DFT results

Formula & Space group & System & Method & Remark & Result \\
\hline
Pd$_{3}$Ca$_{2}$Ge & R$\bar{3}$m & - & r²SCAN + Boltzmann transport & this method missed its lab check & λ$_{a}$ at 295 K, electron mean free path from (ρλ)_a/ρ$_{ph}$,a 15.6 nm; c-axis electron mean free path at 295 K, ρλ/ρ$_{ph}$ 15.7 nm; current-weighted electron mean free path along the a axis at 295 K 17.0 nm; current-weighted electron mean free path along the c axis at 295 K 16.9 nm \\
RuO$_{2}$ & P4$_{2}$/mnm & H at a vacancy trap on the Ru sublattice, H next to 1 O, including the vacancy's formation, H taken from H2 gas, removed Ru referred to the pure element & RPBE on rescaled r²SCAN geometries & not checked against measurements; run without spin, though r2SCAN would give the crystal moments & solution energy without ZPE correction 1.25 eV \\
low-density non-crystalline InGaZnO$_{4}$ (mass density 5.53 g/cm³) & - & Zn atom (bonded to 5 O; 3.66 Å from the defect) at an O vacancy (charge +2; the missing O was bonded to 2 In and 1 Zn; nearest metals In at 2.2 Å, In at 2.4 Å, Zn at 2.6 Å, Zn at 3.7 Å and Zn at 3.7 Å) & HSE06 on r²SCAN geometries & such values missed their lab check; a learned potential made the glass; the sign means little, as η is near 1 & nuclear quadrupole coupling constant C_Q of ⁶⁷Zn 11.7 MHz \\
SnO2 (P42/mnm) with Zr on 4.17% of the Sn sites (1.1×10²¹ cm⁻³) & - & periodic array of neutral dopants, at the undoped r2SCAN lattice, no spin-orbit coupling & TASK on r²SCAN geometries & not checked against measurements & E$_{V}$(doped) − E$_{V}$(undoped) with the host cores aligned -0.005 eV; unfolded spectral weight of the valence band maximum 100 %; Zr character of the VBM 0.0 %; E$_{C}$(doped) − E$_{C}$(undoped) with the host cores aligned 0.185 eV; spectral weight retained by the conduction band edge 94 %; fraction of the conduction band edge state on zirconium 0.5 % \\
zincblende GaSb & F$\bar{4}$3m & substitutional phosphorus impurity at the gallium site, neutral & HSE06 (partly with r²SCAN force constants) + T-matrix and Boltzmann transport & the same calculation in r2SCAN missed its lab check; rough, as its electronic state depends on the k-points; the force constants are rough & lattice thermal conductivity (LTC) with 1 × 10^17 defects/cm^3 at room temperature 40.0 W m-1 K-1; lattice thermal conductivity at room temperature for a defect concentration of 1 × 10¹⁸ cm⁻³ 35.3 W m-1 K-1; κ$_{lat}$(300 K) at a defect concentration of 1×10¹⁹ cm⁻³ 24.3 W m-1 K-1; lattice thermal conductivity κ$_{L}$ (300 K, 1e20 defects/cm³) 12.6 W m-1 K-1; κ$_{lat}$(300 K) at a defect concentration of 1×10²¹ cm⁻³ 4.05 W m-1 K-1 \\
SiI$_{3}$* → SiI$_{2}$* + I* on the Si-terminated NbSi$_{2}$(10$\bar{1}$2) surface & - & - & harmonic transition-state theory on RPBE//rev-vdW-DF2 & - & log10 of the forward rate coefficient in s⁻¹ at 200 °C 11.6; log10 of the forward rate coefficient in s⁻¹ at 300 °C 11.7; log10 of the forward rate coefficient in s⁻¹ at 400 °C 11.8 \\
Y–O bond cleavage in Y(OH)$_{2}$(H$_{2}$O)-OY(OH)$_{2}$(H$_{2}$O) (a cluster model of Y$_{2}$O$_{3}$) by HF$_{2}$⁻ in aqueous solution & - & 3 further explicit waters, etchant at 1 mol/L, a path on which the metal first binds the new group & ωB97M-V/SMD//B3LYP-D4 & this method missed its lab check; includes the metal's uptake of water; the metal may hold too few waters; forms with a further bridge, which can be much lower, were left out & electronic complexation energy (reactant complex minus separated reactants) -164.1 kJ/mol; electronic energy ΔE of the first TS (formation of the yttrium-fluorine bond) with the isolated reactants as zero -156.8 kJ/mol; electronic energy of the 1st intermediate (target bond intact, non-water ligand added to the metal) minus the sum of the electronic energies of the isolated reactants -217.3 kJ/mol; relative electronic energy of TS2 (Y–F bond forming, separated reactants = 0) -176.2 kJ/mol; electronic energy ΔE of intermediate 2 measured from the isolated reactants, with the bond retained and a new non-aqua ligand on the metal -234.1 kJ/mol; electronic energy of the yttrium–oxygen bond cleavage transition state (TS3) referenced to the infinitely separated reactants -183.7 kJ/mol \\
the gas-phase reaction Mo(NEt2)6 + NH3 → Mo(NH2)(NEt2)5 + HNEt2 & - & - & r²SCAN-D4//PBE0-D3(BJ) & not checked against measurements; a species has a lower, rearranged form; the barrier from the reactants' complex may be much higher & one-step activation enthalpy at 298 K relative to the separated reactants 278.7 kJ/mol \\
gas-phase oxidative addition of CH$_{3}$CH$_{2}$I to RhCl(CO) to form Rh(C$_{2}$H$_{5}$)ClI(CO) & - & - & transition-state theory with Eckart tunneling on CCSD(T)//ωB97X-D3(BJ) & the same calculation in ωB97M-V missed its lab check on rates; needs a change of spin, so may be far slower; overstated, as the saddle lies below the reactants; may be far slower at low pressure; backside and radical paths weren't searched; its basis overbinds saddles with such heavy atoms, so the barrier is probably too low & log₁₀ k$_{∞}$ at 100 °C (singlet PES, k$_{∞}$ in cm³ molec⁻¹ s⁻¹) -9.6; log₁₀ k$_{∞}$ at 200 °C (singlet PES, k$_{∞}$ in cm³ molec⁻¹ s⁻¹) -9.6; log₁₀ k$_{∞}$ at 300 °C (singlet PES, k$_{∞}$ in cm³ molec⁻¹ s⁻¹) -9.8; log₁₀ k$_{∞}$ at 400 °C (singlet PES, k$_{∞}$ in cm³ molec⁻¹ s⁻¹) -10.2 \\
(101) surface of α-cristobalite SiO$_{2}$ bearing 2.4 trimethylsiloxy and 2.4 OH groups per nm² & - & etch step (*O)Si(CH3)3 + HI(g) → (*O)SiI(CH3)2 + CH4(g) (HI replacing CH3), 1.63 nm² cell & rev-vdW-DF2//r²SCAN+rVV10 & not checked against measurements & E$_{ads}$ before reaction (negative = bound) -0.15 eV; reaction energy from the separated reactants to the separated products -0.98 eV; E$_{rxn}$ at the best site found, isolated reactants to isolated products -1.02 eV; E(adsorbed products) − E(separated reactants) -1.15 eV; energy change on desorption of the gaseous product 0.17 eV \\
NbPd2 & Immm & axes a < b < c & RPBE + Boltzmann transport with electron-phonon scattering & the same calculation in r2SCAN missed its lab check & electron-phonon resistivity at 295 K along [100] 11.2 uOhm cm; electron-phonon resistivity at 295 K along [010] 11.8 uOhm cm; phonon-limited electrical resistivity along c at 295 K 22.7 uOhm cm; electron-phonon resistivity ρ$_{e}$-ph at 295 K (inverse of the orientationally averaged conductivity) 13.8 uOhm cm; electron mean free path at 295 K, ρλ/ρ$_{ph}$ 6.59 nm \\
clean (111) facet of Cu & - & RuO4 adsorbed on a full inhibitor layer of pivalic acid (bound by tBuCOOH → C5H9O2* + ½ H2; 3.4 per nm²), less one molecule per cell,, 1.48 nm² cell & r²SCAN+rVV10 & not checked against measurements; the inhibitors move aside, over an unknown barrier & molecular ΔE$_{ads}$ (negative for binding) -4.10 eV \\
aqueous-phase oxidation by peroxyacetic acid of the Si-Si bond in silicon modeled as a SiH$_{2}$(OH)-SiH$_{2}$OH cluster & - & 3 further explicit waters, etchant at 1 mol/L, multistep oxidation & r²SCAN-D4/SMD//B3LYP-D4 & this method missed its lab check; the change with temperature is unreliable & common logarithm of the transition-state theory (TST) rate per bond per second in 1 molar etchant at 80 °C 4.2 \\
bare monoclinic ZrO2(-111) & - & C atom (bonded to H, 2 C and Hf; one of 5 alike) of intact adsorbed HfCp(NMe2)3, coverage 0.75 per nm² & r²SCAN ΔSCF on r²SCAN+rVV10 geometries & not checked against measurements & ΔE$_{B}$(C 1s) vs. C bonded to H, 2 C and Hf in HfCp(NMe2)3(g) -0.45 eV; initial-state part of the C 1s shift (relative to C bonded to H, 2 C and Hf in gaseous HfCp(NMe2)3) 0.50 eV; final-state (screening) part of the C 1s shift (relative to C bonded to H, 2 C and Hf in gaseous HfCp(NMe2)3) -0.95 eV \\
R3m-phase InGaZnO$_{4}$ doped on the In site at W/(W + In) = 11.1 at.% (1.4×10²¹ W atoms/cm³) & - & crystal with Ga and Zn in separate layers, periodic array of neutral dopants, at the undoped r2SCAN lattice, site symmetry m, no spin-orbit coupling & TASK on r²SCAN geometries & not checked against measurements; dopant states pin the Fermi level, so the carrier count is an estimate & fraction of the conduction band edge state on tungsten 14 %; difference in conduction band edge energy between spin channels (minority minus majority) 0.181 eV \\
reaction Mo(C6H6)(CO)3(g) + 3/2 (CH3)2NNH2(g) → Mo(s) + C6H6(g) + 3/2 HN(CH3)2(g) + 3/2 CO2(g) + 3/2 HCN(g) & - & - & r²SCAN+rVV10//rev-vdW-DF2 & this method missed its lab check, putting depositions too far uphill & electronic reaction energy ΔE$_{r}$ -0.34 eV; ΔG at 200 °C with each gas at 1 bar -2.54 eV; ΔG at 300 °C with each gas at 1 bar -2.96 eV; ΔG at 400 °C with each gas at 1 bar -3.38 eV \\
gas-phase reaction InCl2(NHMe) → InCl2 + NHMe & - & - & CCSD(T)//PBE0-D3(BJ) & not checked against measurements & bond dissociation enthalpy, ΔH_298 260.2 kJ/mol \\
GaN(0001), with three F for every four top Ga atoms & - & etch step *GaF2 + *N + HF(g) + HF(g) → *GaF2-F + *N-H + HF(g) (HF splitting its H-F bond over GaF2 and N, with a second HF as the proton's relay), 1.05 nm² cell & ωB97M-V//r²SCAN+rVV10 & not checked against measurements; other bonds change too; the polar slab has an unscreened field; the product isn't quite the equation's & reaction energy from the separated reactants to the separated products -0.56 eV; E(adsorbed products) − E(separated reactants) -0.90 eV; energy change on desorption of the gaseous product 0.34 eV \\
interstitial O$_{2}$ in amorphous InGaZnO_x (In:Ga:Zn = 2:1:2) & - & mean over sites beside voids & HISS & a learned potential made the glass; not checked against measurements, and a related check on crystals missed & charge-state transition level (0/-2) under the CBM 0.83 eV; charge-state transition level (0/-1) under the CBM 0.98 eV; charge-state transition level (-1/-2) under the CBM 0.67 eV \\
gas-phase reaction MoO$_{2}$(OH)⁻ → MoO$_{2}$ + OH⁻ & - & - & ωB97M-V//ωB97X-D3(BJ) & not checked against measurements & dissociation energy at 0 K 5.13 eV \\
the reaction CH3CH2OH* → CH3CHOH* + H* on Rh(111) precovered with 6.0 Cl per nm² & - & 1.01 nm² cell & harmonic transition-state theory on RPBE//rev-vdW-DF2 & any barrier to entering the layer is left out & log10(s$_{r}$) at 300 °C, with s$_{r}$ the reactive sticking coefficient without blocking by the layer -13.8 \\
NH$_{2}$/NH-terminated amorphous Si$_{3}$N$_{4}$ (4.3 NH$_{2}$/nm², 4.3 NH/nm²) & - & reaction CHO2* + H2 → HCOOH + H* at a full inhibitor layer of HCOOH (bound by HCOOH + NH2* → CHO2* + NH3; 4.3 per nm²), 1.16 nm² cell & r²SCAN+rVV10 & one patch of a glass that a learned potential made; the slab has a lower form & H–O separation at the saddle point for the bond that forms 1.26 angstrom; H–Si separation at the saddle point for the bond that forms 1.71 angstrom; H-H distance at the transition state, for a bond that the reaction breaks 0.95 angstrom; O–Si separation at the saddle point for the bond that breaks 1.86 angstrom; minimum possible magnitude of the transition state's imaginary frequency 824 1/cm; ZPE correction to the transition-state energy, relative to the separated reactants 0.13 eV \\
gas-phase DEA channel HfCl(NH$_{2}$)$_{2}$ + e⁻ → HfCl(NH$_{2}$)⁻ + NH$_{2}$ & - & - & CCSD(T)//ωB97X-D3(BJ) & not checked against measurements & thermodynamic threshold energy at 0 K 3.63 eV \\
Ti2C & Fd-3m & - & RPBE//rev-vdW-DF2 & not checked against measurements & Gibbs free energy of formation at 200 °C (harmonic approximation) -0.640 eV atom⁻¹; Gibbs free energy of formation at 300 °C (harmonic approximation) -0.635 eV atom⁻¹; Gibbs free energy of formation at 400 °C (harmonic approximation) -0.631 eV atom⁻¹ \\